Calculated properties

cubic yttrium aluminum nitride Y₃AlN (Pm-3m), (111) in-plane biaxial strain of -0.8% by r2SCAN+rVV10 -> atomic volume 21.3 Å^3/atom